| formula | space group | system | method | remark | result |
|---|---|---|---|---|---|
| SnGeS2Te2 | - | nanosheet | hybrid DFT (HSE06) | doubtful: this k-mesh is coarse for a metal | WF 5.39 eV |
| WMoN | I-4m2, tetragonal | neutral vacant nitrogen site (VN) (next to 2 Mo and 4 W), 30-atom cell | DFT (r2SCAN) | - | mean outward relaxation of the nearest neighbours around the defect -0.104 angstrom; largest host-atom relaxation distance 0.171 angstrom |